Calculated properties

r2SCAN gives Ti4V3N7 (C2/m) (-1% uniaxial strain along [100]) a volume of 9 Å³ per atom.